{"compound": "SrPtH2Cl8", "space_group": "P-1", "method": "r2SCAN+rVV10", "calculated direct band gap [eV]": 2.13, "calculated band gap with SOC [eV]": 1.97}
{"compound": "orthorhombic LiCuFeO4", "space_group": "Imma, no. 74", "method": "r2SCAN+U", "calculated direct band gap [eV]": 1.09}